Tc2LaC2 (space group Fddd) by DFT (r2SCAN) -> La 5d orbital occupancy per atom 2.1, La 4f orbital occupancy per atom 0.2, EF-referenced center of mass of the occupied La 4f partial DOS -1.67 eV, Tc 4d orbital occupancy per atom 6.0, EF-referenced center of mass of the occupied Tc 4d partial DOS -2.87 eV, C 2p orbital occupancy per atom 3.1
Sc8Zr (space group Fmm2) by DFT (r2SCAN) -> Sc 3d orbital occupancy per atom 1.8, EF-referenced center of mass of the occupied Sc 3d partial DOS -0.92 eV, Zr 4d orbital occupancy per atom 3.4, EF-referenced center of mass of the occupied Zr 4d partial DOS -1.01 eV